Computed values

reaction Ir(cyclo[CCH₂CH₂CHCHCH₂CH₂CH])(EtCp)* → Ir(EtCp)* + cyclo[CCH₂CH₂CHCHCH₂CH₂CH]* on Ir(100) by harmonic transition-state theory on optB88-vdW//rev-vdW-DF2 (remark: the same calculation in rev-vdW-DF2 missed its lab check on barriers; the saddle has no imaginary mode on a rigid slab; the barrier may be too low, as DFT didn't follow the whole path) -> log10 of the backward rate constant in s⁻¹ (300 °C, per site at unit coverages) 0.7
the reaction HI* → H* + I* on Mo(321) precovered with 6.3 I per nm², 1.11 nm² cell by harmonic transition-state theory on r2SCAN+rVV10//rev-vdW-DF2 (remark: the same calculation in rev-vdW-DF2 missed its lab check on clean surfaces' barriers) -> log10 of the backward rate constant in s⁻¹ (300 °C, per site at unit coverages) -4.5